DFT results

Task: estimate the HSE06 on r2SCAN+rVV10 geometries result for wurtzite ZnO ((0001) film at +3% biaxial strain, lowest unconstrained path found for polarization reversal in 48 formula units).
Answer: calculated VBM–CBM gap (at the transition state) 2.60 eV

Task: estimate the HSE06 on r2SCAN geometries result for an O atom (neighbours Ga at 1.94 Å (which has 4 O), Ga at 1.98 Å (3 O), In at 2.23 Å (6 O), In at 2.41 Å (5 O); 1.71 Å from the defect) at an O vacancy (charge 0; the missing O was bonded to 1 In and 2 Ga; nearest metals Ga at 1.4 Å, In at 1.9 Å, Ga at 2.0 Å, In at 3.5 Å and In at 3.6 Å) in amorphous InGaZnO_x (In/Ga/Zn molar ratio 4/1/1) (remark: such values missed their lab check; a learned potential made the glass).
Answer: oxygen-17 quadrupolar coupling C_Q 2.85 MHz and EFG asymmetry parameter η 0.46

Task: estimate the HSE06 result for As substituting for Ga in rhombohedral ZnInGaO<sub>4</sub> [R3m, No. 160] (remark: this charge state isn't settled).
Answer: minimum As–O interatomic distance in charge state +2 1.75 Å, As dopant offset from the lattice site at q = +2 0.01 Å, minimum As–O interatomic distance in charge state 0 1.98 Å and As dopant offset from the lattice site at q = 0 0.04 Å

Task: estimate the transition-state theory on r2SCAN+rVV10 result for one triplet O2 molecule in low-density amorphous form of SiO<sub>2</sub> (at the limiting constriction of one model cell, a ring with 8 Si and 8 O, centered 2.37 Å from the closest atom of the gas-free glass, tightest contact O–O at 2.59 Å) (remark: not checked against measurements; the glass is a bond-switching model; the search can miss sites where the gas takes an electron or reacts; uncertain by an order of magnitude or more; a real film may be far more permeable).
Answer: base-10 logarithm of the gas permeability of that cell in mol/(m·s·Pa) at 25 °C in the dilute limit -20.3, base-10 logarithm of the gas permeability of that cell in mol/(m·s·Pa) at 200 °C in the dilute limit -18.4, base-10 logarithm of the gas permeability of that cell in mol/(m·s·Pa) at 400 °C in the dilute limit -17.3 and base-10 logarithm of the gas permeability of that cell in mol/(m·s·Pa) at 900 °C in the dilute limit -16.1

Task: estimate the HSE06 (partly with r2SCAN force constants) + T-matrix and Boltzmann transport result for Mg on Ge's site in diamond-cubic Ge [Fd-3m] (charge -2, no free-carrier scattering, 1e20 defects/cm³) (remark: the same calculation in r2SCAN missed its lab check on dopants that give free carriers).
Answer: average rate of phonon scattering by defects at 0.5 THz 0.090 ns⁻¹, average rate of phonon scattering by defects at 1 THz 1.8 ns⁻¹, average rate of phonon scattering by defects at 1.5 THz 17 ns⁻¹, average rate of phonon scattering by defects at 2 THz 140 ns⁻¹, average rate of phonon scattering by defects at 3 THz 59 ns⁻¹ and average rate of phonon scattering by defects at 4 THz 14 ns⁻¹

Task: estimate the transition-state theory on optB88-vdW//r2SCAN+rVV10 (no better than guessing on published processes) result for the initial uptake of MoCl5 after the inhibitor trimethoxy(propyl)silane (100 Pa; a full layer wherever it stays) on bare C54-TiSi<sub>2</sub>(001) substrate against an amorphous SiO<sub>2</sub> substrate with 4.1 × 10¹⁴ OH/cm² (precursor partial pressure 10 Pa) (remark: r2SCAN+rVV10 missed its lab check on sticking probabilities; first steps on ideal surfaces, not a film's selectivity; one patch of a glass that a learned potential made; the slab has a lower form; this approach missed its lab check on selectivity; uptake on SiO2 may be too low; uptake on TiSi2(001) is rough).
Answer: log10 of the uptake rate ratio, TiSi<sub>2</sub>(001) versus SiO<sub>2</sub>, 250 °C 21.3, log10 of the uptake rate ratio, TiSi<sub>2</sub>(001) versus SiO<sub>2</sub>, 400 °C 17.6 and log10 of the uptake rate ratio, TiSi<sub>2</sub>(001) versus SiO<sub>2</sub>, 550 °C 1.0

Task: estimate the CCSD(T)//ωB97X-D3(BJ) result for the gas-phase dissociation Ga(vinyl) → Ga + C2H3 (remark: not checked against measurements).
Answer: BDE at 0 K 3.05 eV

Task: estimate the r2SCAN result for the recoil ejection of SiCl from the surface of initially bare Si(100), with buckled dimers (p(2×2)), then modified (added HCl: 3.4 per nm²) (kick along the outward normal to the group SiCl as a whole, which has 3 Si-Si bonds to the surface and whose Si lies 1.95 Å below the highest atom, 1.18 nm² cell at 0 K).
Answer: mean length of its Si-Si bonds to the surface (before the kick) 2.37 Å, Si-Cl bond length within the group (before the kick) 2.07 Å and Q<sub>Bader</sub>(group) before recoil -0.12 e

Task: estimate the HSE06 result for indium-doped wurtzite Al<sub>0.75</sub>Sc<sub>0.25</sub>N (8.33% of cation sites) (zero stress, one Al<sub>32</sub>Sc<sub>12</sub>In<sub>4</sub>N<sub>48</sub> special quasirandom structure (SQS)).
Answer: static relative permittivity ε<sub>r</sub> normal to c at constant strain 9.16 and low-frequency dielectric constant for E ∥ c, clamped cell 11.93

Q: What does r2SCAN+rVV10 give for scandium-doped wurtzite AlN (25% of cation sites) ((0001)-oriented film at +3% biaxial strain, single Al<sub>36</sub>Sc<sub>12</sub>N<sub>48</sub> special quasirandom structure, monodomain) (remark: not checked against measurements)?
A: The piezoelectric modulus d<sub>33</sub>,f of a laterally clamped film along the surface normal is 18.36 pm/V.

Q: What does a collision-limit estimate on ωB97M(2)//PBE0-D3(BJ) with Lindemann falloff give for the gas-phase reaction POF3 → PF3 + O (remark: not checked against measurements; the products need a change of spin)?
A: The log k upper limit (base 10, k in s⁻¹) at 300 °C and 100 Pa N<sub>2</sub> is -32.4.

Task: estimate the r2SCAN+rVV10 result for CH<sub>2</sub>F<sub>2</sub> precursor or reactant on an unpassivated α-Al<sub>2</sub>O<sub>3</sub>(0001) surface (coverage 0.73 × 10¹⁴ cm⁻², molecular state).
Answer: slab deformation energy 0.20 eV, adsorbate strain energy (distortion/interaction analysis) 0.17 eV, E<sub>int</sub> between the deformed adsorbate and surface -1.32 eV, nonlocal vdW term of the adsorption energy -0.17 eV, ΔE<sub>ZPE</sub> on adsorption 0.04 eV and harmonic wavenumber of the highest-frequency adsorbate mode 3186 cm^-1